Compound & Symmetry & Case & Functional & Voronoi atomic spin population ρ [electrons] & net s-electron spin within the atom's projector augmented-wave sphere [electrons] & Site-projected net spin of p character (PAW sphere) [electrons] & d-orbital spin population in the atom's PAW sphere [electrons] \\
\hline
diamond cubic Si & #227 & complex formed by a substitutional Au impurity and vanadium in an interstitial position, charge 0, spin 1, about C3v symmetry, nucleus: V with 9 Si at 2.46 to 2.75 Å and 1 Au at 2.58 Å, part of the defect and with the most spin & HSE06 & 2.335 & 0.017 & 0.019 & 2.138 \\